First-principles data

compound  theory  remark  segregation energy relative to the most stable site in bulk Cu (negative = favourable) [eV]
In diffusion along the Σ5 (310)[001] symmetric tilt grain boundary in fcc Cu  r2SCAN  this method missed its lab check  -1.05